Computed values

Crystal & Symmetry & System & Functional & Remark & Result \\
\hline
HfTa2WC4 & R3m & Zr substituting for Ta (site 3 of 4), 6.25% Zr & SG4 & doubtful: the cells may differ in a second way, such as a distortion that only some of them made, so their differences needn't come from the stated change & density of states within about 0.4 eV of the Fermi energy 0.284 states/eV per atom \\
BaPdSi$_{3}$(100) surface & I4mm, tetragonal & 4.4 Å thin film & r²SCAN & - & WF 3.42 eV \\
CaAl$_{2}$SiO$_{6}$ & Cc, monoclinic & zinc-on-aluminum substitution (4-fold site), 1 of 8 replaced & HSE06 & - & calculated widest band gap in the vicinity of the Fermi level 4.156 eV; calculated E$_{LUMO}$ − E$_{HOMO}$ 1.873 eV; total spin magnetic moment of the cell 1 μB; highest spin magnetic moment among all atomic sites 0.718 μB \\
ordered Cd$_{0.4}$Hg$_{0.6}$Se$_{0.2}$Te$_{0.8}$ & C2, monoclinic & - & PBEsol & - & mixing enthalpy with respect to I$\bar{4}$ Cd$_{5}$SeTe$_{4}$ and I$\bar{4}$ Hg$_{5}$SeTe$_{4}$ 1.366 meV per atom \\
Zn$_{2}$HfO$_{4}$(010) surface & Pbam, orthorhombic & 4.8 Å thin film & r2SCAN+rVV10 & - & calculated direct band gap 3.404 eV \\
Pd$_{2}$NiZn & P4/mmm, tetragonal & cadmium-on-zinc substitution, 1 of 8 replaced & rMS-RPBEl & doubtful: the cells may be in different spin or electronic states, so their differences needn't come from the stated change & density of states within about 0.4 eV of the Fermi energy 0.680 states/eV per atom \\
Ag$_{2}$CdSiSeTe$_{3}$ & Cm, monoclinic & - & PET-OMat-S+D3(BJ) (machine-learned potential) & - & lowest optical phonon frequency at Γ (imaginary shown as negative) 15.77 cm-1 \\
ordered In$_{0.75}$Al$_{0.25}$Sb(11$\bar{2}$0) surface & P3m1, trigonal & 4.5 Å thin film & HSE06 & - & ionization potential 5.48 eV \\